Simulation summary

When U2SbTe (P4/mmm) is calculated with DFT-PBE, the volume per atom is 26.3 Å³ per atom.
When tetragonal LiYO2 (I41/amd) is calculated with DFT-r2SCAN, the crystal density is 4.16 g/cm3 and the cohesive energy Ec is 5.99 eV atom⁻¹. As measured, LiYO2 (phase not stated) has a density of 4.12 g/cm³.